Calculated properties

crystal & space group & theory & result \\
\hline
Ag5Pt5Sn2 & Pmmm, #47 & MS-B86bl & density of states within about 0.4 eV of the Fermi level 0.465 states/eV per atom \\
SrAl2PbO6 & R32, #155 & DFT (r2SCAN) & density 6.923 g/cm³; mean distance to the nearest neighbour 1.982 Å; lattice constant a 5.313 Å; lattice constant c 13.09 Å; mean distance from the Pb site to its 3 nearest neighbours 2.169 Å \\